First-principles data

rev-vdW-DF2 predicts that Ru(acac)3 on Ru(0001) precovered with 5.0 × 10¹⁴ H atoms/cm² (1.59 nm² cell, acac: acetylacetonate) (remark: this method missed its lab check on clean surfaces; the search may have missed a lower arrangement of the layer) has an adsorbate binding energy (negative = attractive) of -2.94 eV and an E<sub>ads</sub> − E<sub>ads</sub>(clean surface), positive if weaker of 0.21 eV.
harmonic transition-state theory on optB88-vdW//rev-vdW-DF2 gives SiH<sub>3</sub>N(CH<sub>3</sub>)<sub>2</sub>(ads) → SiH<sub>2</sub>N(CH<sub>3</sub>)<sub>2</sub>(ads) + H(ads) on Ni-terminated δ-Ni<sub>2</sub>Si(100) (axes b < a < c) (remark: the same calculation in rev-vdW-DF2 missed its lab check on barriers; it probably has a faster way to split) a log10(k<sub>1</sub>/s⁻¹), forward step, T = 200 °C of 12.6, a log10(k<sub>1</sub>/s⁻¹), forward step, T = 300 °C of 12.8, a log10(k<sub>1</sub>/s⁻¹), forward step, T = 400 °C of 13.0, a log10 k<sub>b</sub> (s⁻¹ per site, unit coverages) at 300 °C of 9.0 and a reactive sticking coefficient at 300 °C (log10) of 0.0.
r²SCAN gives an O atom (bonded to 4 In; 3.12 Å from the defect) at an O vacancy holding two H (charge 0; as two H on metals; the missing O was bonded to 4 In; nearest metals In at 2.1 Å, In at 2.2 Å, In at 2.7 Å, In at 3.0 Å and In at 3.5 Å) in amorphous indium zinc oxide with an atomic In:Zn ratio of 2:1 (remark: not checked against measurements; a learned potential made the glass; the structure isn't a minimum in HSE06; with the core hole its sign may differ) an initial-state O 1s core-level binding energy shift relative to the O average in the defect-free film of 0.44 eV and an initial-state chemical shift of the O 1s XPS binding energy from the same atom's defect-free value of -0.02 eV.
HSE06+rVV10 on r²SCAN+rVV10 geometries gives one Ag atom on free-standing monolayer GaS with one S vacancy in the upper face (remark: not checked against measurements) an activation energy for passing through the sheet from above, starting from the landing site of 2.20 eV and an activation energy for passing through the sheet from below, starting from the landing site of 1.29 eV.
HSE06 on r²SCAN geometries predicts that an O atom (bonded to 3 In; to 4 In without the defect; 3.33 Å from the defect) at an O vacancy holding one H (charge +1; as H on metal; the missing O was bonded to 4 In; nearest metals In at 2.0 Å, In at 2.3 Å, In at 2.6 Å, In at 2.6 Å and In at 3.5 Å) in amorphous multicomponent oxide with In, Ga and Zn cations in a mole ratio of 4:1:1 (remark: such values missed their lab check; a learned potential made the glass) has a C_Q (e²qQ/h) of ¹⁷O of -1.79 MHz.
r²SCAN gives the complex formed by an O vacancy and a Ga vacancy in InGaZnO<sub>4</sub> (IGZO) in P2/m, monoclinic (with its cations ordered, on the O site with 2 Ga + 2 Zn neighbours at a mean 1.99 Å, net spin 1 μB at charge 0 and 0 μB at charge -1) (remark: this method missed its lab check) a charge-state transition level (0/-) referenced to the VBM of 0.53 eV and a charge-state transition level (0/-) under the CBM of 1.26 eV.
HSE06 on r²SCAN geometries predicts that an O atom (neighbours Ga at 1.86 Å (which has 4 O), Ga at 1.93 Å (4 O), In at 2.15 Å (5 O); 2.95 Å from the defect) at an O vacancy holding one H (charge 0; as H on metal; the missing O was bonded to 1 In and 2 Ga; nearest metals In at 1.6 Å, Ga at 2.0 Å, Ga at 2.7 Å, Ga at 3.5 Å and In at 3.7 Å) in amorphous In-Ga oxide (In:Ga = 1:1) (remark: not checked against measurements; a learned potential made the glass; this form is never the stable one in HSE06) has an isotropic ¹⁷O hyperfine constant a<sub>iso</sub> of -43.9 MHz, a smallest-magnitude principal value of the ¹⁷O hyperfine tensor of -32.8 MHz, a ¹⁷O HFC tensor principal value of intermediate magnitude of -33.2 MHz and a ¹⁷O hyperfine tensor eigenvalue of greatest magnitude of -65.6 MHz.
scalar-relativistic MP2 gives a single gas-phase pair of neutral Rh and La atoms (lowest electronic state found, relative to the separate atoms) (remark: not checked against measurements; less sure, as one determinant describes the pair poorly; far from CCSD(T), as second order isn't enough) an interaction energy ΔE<sub>int</sub> at 1.6 Å of 5.468 eV, an interaction energy ΔE<sub>int</sub> at 1.8 Å of -4.004 eV and an interaction energy ΔE<sub>int</sub> at 2 Å of -7.159 eV.
r²SCAN + a Boltzmann size-effect model gives Pd2Si in P-62m ((0001) top surface, current in that plane and perpendicular to [11-20], single crystal with fully diffuse surfaces) (remark: not checked against measurements; its bulk resistivity comes from a calculation that missed its lab check; the phonons aren't converged) a square-wire resistivity at 295 K and 5 nm linewidth of 74.9 uOhm cm, a square-wire resistivity at 295 K and 10 nm linewidth of 49.0 uOhm cm and a square-wire resistivity at 295 K and 20 nm linewidth of 36.2 uOhm cm.
RPBE//r²SCAN+rVV10 gives the etch step *Zr + *OH + HCl(g) → *Zr-Cl + H2O(g) (HCl turning OH into H2O) on hydroxylated monoclinic ZrO2(001), with 7.5 bridging OH per nm² (1.07 nm² cell) (remark: not checked against measurements; a better way to the gas may need less) an E<sub>des</sub> of the gaseous product of 0.27 eV.
r²SCAN+rVV10 with PBEsol's Born charges and ε∞ gives the 4-formula-unit SrTiO<sub>3</sub> perovskite supercell with 1 Na substituted for Sr and 1 F for O (lowest arrangement found, stress-free, space group Cm, pseudocubic axes a ≤ b ≤ c, single domain at 0 K and fixed strain) (remark: this method missed its lab check; the cell is polar, so this may be a frozen ferroelectric's response; omits the quantum motion that keeps real SrTiO3 non-polar) an ε<sub>r</sub> along b between E = −1 and +1 MV/cm of 112, a change in polarization along b on applying 1 MV/cm of 9.80 μC/cm2 and a W<sub>st</sub> (1 MV/cm, E ∥ b) of 4.00 J/cm³.
r²SCAN ΔSCF on r²SCAN+rVV10 geometries predicts that a C atom (bonded to 2 H, N and C; one of 2 alike) of intact adsorbed ethylenediamine on clean Cu(111) surface (coverage 1.14 per nm²) (remark: not checked against measurements; the hole is probably overscreened in this small cell) has a core-level C 1s binding-energy shift (relative to C bonded to 2 H, N and C in gaseous ethylenediamine, after adding the adsorbate-free surface's work function) of 0.24 eV and a final-state (screening) part of the C 1s shift (relative to C bonded to 2 H, N and C in gaseous ethylenediamine, after adding the adsorbate-free surface's work function) of -2.13 eV.